Simulation summary

Task: estimate the r2SCAN result for an O atom (bonded to 1 In and 3 Zn at 1.95 to 2.12 Å) in amorphous In-Ga-Zn oxide (In:Ga:Zn = 2:1:2) (defect-free, quenched sample 4) (remark: such values missed their lab check; a learned potential made the glass).
Answer: quadrupole coupling C_Q of ¹⁷O 4.57 MHz and field-gradient asymmetry η 0.27

Task: estimate the BEEF-vdW on rescaled rev-vdW-DF2 geometries result for chlorine replacing one titanium atom 2.8 Å below the C54 TiSi2(131) surface terminated by silicon and titanium (c > b > a cell setting, Cl does not stay on the site when relaxed) (remark: the same calculation in rev-vdW-DF2 missed its lab check on pure metals; metastable, as a structure with a displaced host atom lies over 1 eV lower; reference state: a host atom moved far off its site; reference state: metastable, as a structure with a displaced host atom lies lower).
Answer: segregation energy (from the like site 4.6 Å deep, negative if this site is favored) -0.20 eV

Q: What does r²SCAN+rVV10 give for the reaction MoO2Cl2 → MoO2Cl* + Cl* on amorphous WO3 with 4.1 OH per nm² (a model of tungsten's native oxide) (1.46 nm² cell) (remark: one patch of a glass that a learned potential made; the saddle may be that of another motion)?
A: The Bader charge of the reacting W atom at the transition state is 3.02 e, the Bader charge of the reacting O atom at the transition state is -1.10 e, the Bader charge of the reacting Mo atom at the transition state is 2.59 e and the Bader charge of the reacting Cl atom at the transition state is -0.56 e.

Q: What does r²SCAN+rVV10 give for a free-standing (100) film of 6 cation layers cut from α-PbO2-type (Pbcn) TiO2 (indexed on a 4.5 × 5.5 × 4.9 Å cell, bare) (remark: the same calculation in HSE06 missed its lab check; the k-mesh can miss a band edge)?
A: The ionisation energy (from the bulk band edge, mean of both faces) is 8.17 eV.

Q: What does r2SCAN give for an O atom (bonded to 3 In and 1 Ga; to 2 In and 1 Ga without the defect; 2.65 Å from the defect) at interstitial H (charge -1; as H on metal; nearest metals Ga at 1.6 Å, In at 2.7 Å, Ga at 2.7 Å, Ga at 2.9 Å and Zn at 2.9 Å) in low-density non-crystalline InGaZnO4 (mass density 5.24 g/cm³) (remark: not checked against measurements; a learned potential made the glass; usually not the lowest form at this charge; without the cell's charged background, about 0.2 eV higher per unit of positive charge; with the core hole its sign may differ)?
A: The initial-state O 1s binding-energy shift (relative to its element's mean in the defect-free film) is -0.20 eV and the initial-state O 1s binding-energy shift (relative to the same atom without the defect) is -0.27 eV.

Q: What does PBEsol ΔSCF on HSE06 geometries give for a Zn atom (bonded to 4 O at 1.87 to 2.11 Å; 4.0 Å from the defect's centre; 1.3 Å into the amorphous HfO2 from the interface) at an O vacancy with added F (charge +1; 0.8 Å into the amorphous InGaZnO4 from the interface) in a stack of a-HfO2 on a-InGaZnO4 (remark: atoms' shifts narrowly missed their lab check; one small model of the interface; includes a wider rearrangement of the stack; atoms move off their sites; the band offset between the layers probably has the wrong sign)?
A: The core-level Zn 2p binding-energy shift (relative to the mean line inside the amorphous InGaZnO4 without the defect) is -0.09 eV, the initial-state part of the Zn 2p shift (relative to the mean line inside the amorphous InGaZnO4 without the defect) is 0.00 eV and the final-state (screening) part of the Zn 2p shift (relative to the mean line inside the amorphous InGaZnO4 without the defect) is -0.09 eV.

Task: estimate the transition-state theory with Eckart tunneling on PW6B95-D3(BJ)//ωB97X-D3(BJ) result for the gas-phase reaction HfCl4 + Si(OH)(OSiH3)3 → Hf(OSi(OSiH3)3)Cl3 + HCl (second reactant: a molecular model of a lone silanol; surface modeled: silica) (remark: not checked against measurements; another of the model's groups binds in the highest saddle, which may lie too low; overstated, as the saddle lies below the reactants).
Answer: log10 of the rate constant in cm³ molecule⁻¹ s⁻¹ (100 °C, high-pressure limit) -13.7, log10 of the rate constant in cm³ molecule⁻¹ s⁻¹ (200 °C, high-pressure limit) -14.4, log10 of the rate constant in cm³ molecule⁻¹ s⁻¹ (300 °C, high-pressure limit) -14.8 and log10 of the rate constant in cm³ molecule⁻¹ s⁻¹ (400 °C, high-pressure limit) -15.0

Q: What does PBEsol ΔSCF on r²SCAN+rVV10 geometries give for a C atom (in C6H17HfN2; bonded to 3 H and N; one of 2 alike) of the adsorbed product of the step O-Hf(NEtMe)3* → O-HfH(NEtMe)2* + MeN=CHMe (earlier: Hf(NEtMe)4 binds at O-H and loses NEtMe as HNEtMe) on hydroxylated (-111) surface of monoclinic HfO2 with 2.3 terminal and 2.3 bridging OH groups per nm² (coverage 0.76 × 10¹⁴ cm⁻²) (remark: its lab check passed, but had no case like this; the product may have lower forms)?
A: The core-level C 1s binding energy (from the vacuum level of the adsorbate-free surface, calibrated to one measured line) is 290.50 eV.

Task: estimate the ωB97M(2)//PBE0-D3(BJ) result for the gas-phase reaction MoO2F2 + H2 → MoO2HF + HF (remark: not checked against measurements).
Answer: reaction enthalpy at 298 K 116.3 kJ/mol

Task: estimate the PBE0-D3(BJ) result for the gas-phase reaction Al(dmap)Cl2 → Al(dmap)Cl + Cl (dmap: 1-dimethylamino-2-propoxide) (remark: not checked against measurements).
Answer: reaction enthalpy at 298 K 513.7 kJ/mol and reaction entropy at 298 K and 1 bar 139 J/(mol K)

Task: estimate the HSE06+rVV10 on r²SCAN+rVV10 geometries result for one Na atom on a substrate-free 1H-MoTe2 single layer with an isolated Te vacancy in the upper atomic plane of Te (remark: the same calculation in r2SCAN+rVV10 missed its lab check).
Answer: binding energy (at its deepest site, against the free atom, positive if bound) 2.52 eV, energy relative to the free atom (at the transition state for passing through) 1.11 eV, energy relative to an adatom on the pristine sheet (at its deepest site) -1.35 eV and energy relative to an adatom on the pristine sheet (at the transition state for passing through) 2.28 eV

Q: What does r2SCAN give for an In atom (with a share of the trapped electrons; neighbours O at 2.19, 2.20 and 2.21 Å; nearest metal Zn at 2.75 Å; 1.45 Å from the defect) at an O vacancy (charge 0; the missing O was bonded to 1 In, 1 Ga and 2 Zn; nearest metals In at 1.4 Å, Zn at 1.8 Å, Zn at 2.6 Å, Ga at 3.0 Å and Ga at 3.6 Å) in amorphous oxide with a metal composition of In:Ga:Zn = 3:1:2 (remark: a learned potential made the glass)?
A: The gain of s electrons in the atom's sphere (relative to the same atom without the defect) is 0.19.

Task: estimate the HSE06 result for Y-doped, O-deficient tetragonal Hf0.25Zr0.75O2 (P42/nmc) with Y on 12.5% of cation sites and compensating vacancies on 3.12% of O sites (no applied stress, one SQS realization with cell contents Zr21Hf7Y4O62) (remark: the same calculation in r2SCAN+rVV10 missed its lab check; the tetragonal cell is distorted, and is tetragonal only on average).
Answer: mean static permittivity (at fixed strain) 34.4, lowest principal static permittivity (at fixed strain) 27.7, middle principal static permittivity (at fixed strain) 33.6 and highest principal static permittivity (at fixed strain) 41.8

Q: What does r2SCAN give for Ni on the Si site at the (011) twin boundary in MnP-type NiSi (number of solute atoms per unit GB area = 1.51 nm⁻²) (remark: not checked against measurements; the solute's site lies off the boundary plane)?
A: The segregation energy from the same sort of site in bulk NiSi (negative if bound) (most stable site) is 0.09 eV.

Task: estimate the r2SCAN result for the Ti-doped Σ5 (001) twist grain boundary of bcc Mo (substitutional at Mo site, 2.01 solute atoms/nm²) (remark: the solute's site lies off the boundary plane).
Answer: shortest Ti-Mo distance 2.70 Å, Bader charge of the Ti solute 1.23 e and expansion normal to the boundary, relative to the clean one 0.03 Å

Task: estimate the ωB97X-D3(BJ) result for gaseous CoBr2⁺ (quintet, cation of: cobalt dibromide) (remark: a ground state's spin is unsure).
Answer: Co-Br distance (center to ligand) 2.181 Å and Br-Co-Br angle 179 degrees

Task: estimate the ωB97X-D3(BJ) result for the gas-phase reaction Ru(EtCp)(dmpd) + Si(OH)(NH2)3 → Ru(OSi(NH2)3)(dmpd) + EtCpH (second reactant: a molecular model of a silanol on nitride; surface modeled: silicon nitride; EtCpH: 1-ethylcyclopentadiene, dmpd: 2,4-dimethylpentadienyl) (remark: the new group bends back onto the metal, which a surface may not allow).
Answer: Ru-O distance (new bond in the first product) 2.01 Å, Ru-O Mayer bond order (new bond in the first product) 0.58 and Hirshfeld charge on the Ru in the first product 0.39 e

Task: estimate the r²SCAN on r²SCAN+rVV10 geometries result for a free-standing (100) film of 6 cation layers cut from antipolar orthorhombic (Pbca) Hf0.5Zr0.5O2 (indexed on a 10.0 × 5.2 × 5.1 Å cell, Hf and Zr in alternate planes, with 3 H2O taken up on each face per 27 Å² cell) (remark: not checked against measurements; some molecules are loosely bound and turn easily; sensitive to the arrangement of H).
Answer: magnitude of the difference between its faces' vacuum levels 1.38 eV

Q: What does r²SCAN+rVV10 give for the reaction C2H3O2* + H2O → AcOH + OH* at a full inhibitor layer of acetic acid (bound by AcOH + OH* → C2H3O2* + H2O; 5.6 per nm²) on Cu2O(100) with bridging OH at an areal density of 5.6/nm², standing in for copper's native oxide (1.43 nm² of surface per supercell) (remark: the reference surface relaxed to a lower form)?
A: The length of the new O-Cu bond in the product is 1.84 Å.

Task: estimate the harmonic transition-state theory on r²SCAN+rVV10//rev-vdW-DF2 result for the reaction Ru(dmbd)(CO)3* → Ru(CH3C(CH)C(CH2)CH3)(CO)3* + H* on Ru(0001) precovered with 7.5 O per nm² (1.59 nm² cell, dmbd: 2,3-dimethylbutadiene) (remark: the same calculation in rev-vdW-DF2 missed its lab check on clean surfaces' barriers; an adsorbed state may be short-lived; may be too fast, as any rise to the separated fragments isn't counted).
Answer: log10 of the forward rate constant in s⁻¹ (200 °C) 3.8, log10 of the forward rate constant in s⁻¹ (300 °C) 5.6 and log10 of the forward rate constant in s⁻¹ (400 °C) 6.8

Task: estimate the PBE0-D3(BJ)//ωB97X-D3(BJ) result for the gas-phase dissociative ionization e⁻ + GeCl2(NEt2) → GeCl2 + NEt2⁺ (rearranged) + 2 e⁻ (remark: not checked against measurements).
Answer: thermochemical threshold energy at 0 K 6.40 eV

Task: estimate the HSE06 + Boltzmann transport with a constant mean free path result for LuNiPb in P-62m (r2SCAN structure) (remark: not checked against measurements).
Answer: transverse orbital magnetoresistance Δρ/ρ (averaged over three axes, with field times mean free path at 100 T nm) 1.3 %, transverse orbital magnetoresistance Δρ/ρ (averaged over three axes, with field times mean free path at 1000 T nm) 38 %, longitudinal orbital magnetoresistance Δρ/ρ (averaged over three axes, with field times mean free path at 100 T nm) 0.61 % and longitudinal orbital magnetoresistance Δρ/ρ (averaged over three axes, with field times mean free path at 1000 T nm) 15 %

Task: estimate the ωB97M-V without VV10//ωB97X-D3(BJ) result for gaseous MoO2(acac) (name: (acetylacetonato)dioxomolybdenum).
Answer: dipole moment 7.82 D

Q: What does B2GP-PLYP-D3(BJ)//ωB97X-D3(BJ) give for the gas-phase ion-pair formation e⁻ + BH2(NHMe) → BH2⁻ + NHMe⁺ (rearranged) + e⁻ (remark: not checked against measurements; a ground state's spin is unsure)?
A: The thermochemical threshold energy at 0 K is 11.61 eV.